Computed values

PtCu3 in Pm-3m, (111) surface, 6.5 Å film
functional: PBEsol
remark: doubtful
N(E) within ~0.2 eV of E_F: 0.358 states/eV per atom